DFT results

We ran DD-PBE0 on two H trapped at one O vacancy in amorphous In–Ga–Zn–O with an In:Ga:Zn cation ratio of 2:3:1 (averaged over sites) (remark: a learned potential made the glass; not checked against measurements; in r2SCAN it would probably ionise first at some sites; a larger cell would probably lower r2SCAN's barrier at some sites) and found that its lowest single-hop energy barrier to association of two cation-bound H atoms into H₂ at net charge 0 is 1.50 eV.

When an In atom (bonded to 4 O at 2.01 to 2.10 Å) in In-Ga-Zn oxide (amorphous, 10:1:1 metal atomic ratio) (undefected host, quenched structure no. 4) is calculated with HSE06 on r2SCAN geometries (remark: such values missed their lab check, which had only other elements; a learned potential made the glass), the ¹¹⁵In NQCC (C_Q) is 349 MHz.

When NF₃ on NH₂/H-terminated Si(100)-(2×1), one of each per dimer, with the NH₂ groups all on one side of the dimer row (coverage 0.85 per nm², reacted: split into N (on Si) and 3 × F (on Si), 3 F-N bonds opened) is calculated with ωB97M-V//r2SCAN+rVV10 (remark: not checked against measurements; other products may be lower), the energy of reactive adsorption from the gas phase, negative for exothermic adsorption is -11.67 eV.

We ran DD-PBE0 on a-Ga₂O₃ containing one V_O (remark: a learned potential made the glass; not checked against measurements) and found that its σ of ε(+2/0) over sites is 0.39 eV, its spread (1σ) of the +2/0 defect transition level over sites, once any downhill hop has occurred in each charge state is 0.32 eV and its standard deviation over sites of the +2/0 transition level, both charges at one site is 0.36 eV.

We ran PBE0-D3(BJ)//ωB97X-D3(BJ) on the gas-phase reaction of Fe(CO)₄ with H₂ giving the oxidative-addition product FeH₂(CO)₄ (remark: the same calculation in ωB97M-V missed its lab check on activation energies) and found that its singlet TS enthalpy at 298 K with respect to the isolated reactants (step 2 of 2) is -54.0 kJ mol⁻¹.

We ran ωB97M-V//ωB97X-D3(BJ) on the gas-phase reaction HfCpCl3 + Si(OOH)(OSiH3)3 → Hf(OOSi(OSiH3)3)Cl3 + CpH (second reactant: a molecular model of a hydroperoxide; surface modeled: silica) (remark: not checked against measurements; the new group bends back onto the metal, which a surface may not allow) and found that its ΔH_rxn at 298 K is -15.2 kJ mol⁻¹, its free enthalpy of reaction Δ_rG at 100 °C and 1 bar is 3.8 kJ mol⁻¹, its free enthalpy of reaction Δ_rG at 200 °C and 1 bar is 8.3 kJ mol⁻¹, its free enthalpy of reaction Δ_rG at 300 °C and 1 bar is 12.7 kJ mol⁻¹ and its free enthalpy of reaction Δ_rG at 400 °C and 1 bar is 17.1 kJ mol⁻¹.

We ran DFT-r2SCAN on substitutional Au on the Si site in 4H-carborundum (ground-state configuration in each charge state) (remark: not checked against measurements) and found that its acceptor level (0/−) above E_v is 1.24 eV, its pressure coefficient of the (0/-1) transition level relative to the valence band maximum is 3 meV/GPa and its pressure derivative of the (0/-1) level depth below the conduction-band minimum is -1 meV/GPa.

When the reaction Al-O + H2O → Al-OH + H-O of one molecule with one Al-O bond in amorphous MgAl2O4 (at one 1.82 Å bond picked as typical, with the attacked Al bonded to 5 O, and the leaving O to 2 Al and 1 Mg at angles of 98° and 116° to the bond) is calculated with r2SCAN+rVV10 (remark: a learned potential made the glass; other bonds change too; the molecule falls apart with no barrier; includes a lasting rearrangement of the glass), the ZPVE contribution to the reaction energy ΔE_r (w.r.t. the gas-phase reactant and guest-free glass) is 0.15 eV.

When LiMg₂Ga in Fm3̄m (after r2SCAN structural relaxation) is calculated with r2SCAN + spin-orbit coupling, the average carrier speed at the Fermi level is 7.00 ×10⁵ m/s.

When the Ge–O bond-breaking reaction in aqueous HF₂⁻ etching of SiGe oxide, modeled by the GeF₃-OSiH₃ cluster (3 additional explicit water molecules, 1 M etchant, associative mechanism) is calculated with ωB97M-V/SMD//B3LYP-D4 (remark: this method missed its lab check; in ωB97M-V/SMD it lies below a neighboring minimum, so is no barrier from that side), the Gibbs free energy of TS3 (H transfer) relative to the separated reactants at 25 °C is -89.5 kJ mol⁻¹.

We ran r2SCAN on r2SCAN+rVV10 geometries on polar orthorhombic Pca2₁ HfO₂ with an O vacancy at the 180° domain wall on (010) (tetragonal order parameter of opposite sign on the two sides, polar layers in registry, local Pbca stacking, charge q = 0, defect at (0.25, 0.75, 0.25) referred to the nonpolar parent cell, O site (CN 3), 106 Å² of wall per defect, wall moves by O shifting across the cation plane) (remark: not checked against measurements) and found that its barrier to the wall stepping through the defect in the more favorable direction is 1.366 eV, its barrier to the wall stepping through the defect in the less favourable direction is 1.422 eV, its overall migration barrier of the domain wall past the defect in the easier direction is 1.648 eV, its largest overall uphill energy for the domain wall to get past the defect, harder of the two directions is 1.659 eV and its clean-wall barrier for an equal wall area is 1.609 eV.

When a Ga atom (bonded to 4 O at 1.83 to 1.89 Å) (the higher in coupling of 2 such) in amorphous oxide of In and Ga in the atomic ratio 1:2 (undefected host, quenched structure no. 1) is calculated with LAK on r2SCAN geometries (remark: such values missed their lab check; a learned potential made the glass), the C_Q (e²qQ/h) of ⁷¹Ga is 21.4 MHz.

When a Ga atom (bonded to 6 O; 3.99 Å from the defect) at an O vacancy holding one H (charge -1; as H on metal; the missing O was bonded to 3 In and 1 Zn; nearest metals Zn at 1.9 Å, In at 2.2 Å, In at 2.2 Å, In at 2.8 Å and Zn at 3.5 Å) in amorphous In-Ga-Zn oxide (In:Ga:Zn = 2:1:1) is calculated with HSE06 on r2SCAN geometries (remark: such values missed their lab check; a learned potential made the glass; it may ionize in a larger cell; metals trap two of the electrons, and in HSE06 such forms are almost never as stable as charge +1; the sign means little, as η is near 1), the C_Q (e²qQ/h) of ⁷¹Ga is 6.7 MHz.

When the gas-phase reaction Fe(iPr-fmd)2 → Fe(iPr-fmd) + iPr-fmd (iPr-fmd: N,N'-diisopropylformamidinato) is calculated with a collision-limit estimate on r2SCAN-D4//PBE0-D3(BJ) (remark: not checked against measurements; a ground state's spin is unsure), the maximum possible log10 k∞ at 200 °C, k∞ in s⁻¹ is -25.1, the maximum possible log10 k∞ at 300 °C, k∞ in s⁻¹ is -17.1 and the maximum possible log10 k∞ at 400 °C, k∞ in s⁻¹ is -11.5.

When the aqueous oxidation of the Si-Si bond of SiH2-SiH2 in the ring SiH2(SiH2)3 (a cluster model of amorphous silicon) by peracetic acid (alternative to the lowest reaction path found, via single-step oxidation, 3 extra explicit waters, c(etchant) = 1 mol/L) is calculated with PBE0-D3(BJ)/SMD//B3LYP-D4 (remark: this method missed its lab check), the ΔG‡(25 °C, largest rise from reactants or any earlier minimum) is 81.3 kJ mol⁻¹.

When the reaction O-H* + MoO2Cl2 → O-MoO2Cl* + HCl at a full inhibitor layer of trichloro(propyl)silane (bound by Si(nPr)Cl3 + H* → SiC3H7Cl2* + HCl; 2.7 per nm²) on a-Al₂O₃ (7.2 OH/nm²) (1.11 nm² slab cell, gas phase at 10 Pa) is calculated with transition-state theory on r2SCAN+rVV10 (remark: not checked against measurements; from a constrained structure, not a true saddle; one patch of a glass that a learned potential made; the separated products may be too high; the slab has a lower form; with estimated vibrations), the log10 of the site-normalized net reaction rate in s⁻¹ at 250 °C, with competing channels neglected is -3.9, the log10 of the site-normalized net reaction rate in s⁻¹ at 400 °C, with competing channels neglected is -3.3 and the log10 of the site-normalized net reaction rate in s⁻¹ at 550 °C, with competing channels neglected is -2.9.